Simulation summary

Crystal & Functional & Remark & Mixing energy relative to GaAs and AlAs in the F4̄3m structure [meV per atom] \\
\hline
CuAu-ordered Al₀.₅Ga₀.₅As & DFT (PBE) & doubtful: it includes the strain energy of another functional's geometry & 3.115 \\